DFT results

La<sub>3</sub>YNi<sub>8</sub> (space group R3m) was studied in DFT (r2SCAN), where its volume-normalized absorption cross section of a small nanosphere in water (400–700 nm) equals 12 μm²/μm³ and its volume-normalized absorption cross section of a small nanosphere in water (700–1350 nm) equals 4.3 μm²/μm³.